formula & space group & case & functional & surface energy σ [J/m^2] \\
\hline
Ta5NbC3N3 & Amm2 & (010) surface, 13.6 Å film & PET-OMAD-S (machine-learned potential) & 3.4 \\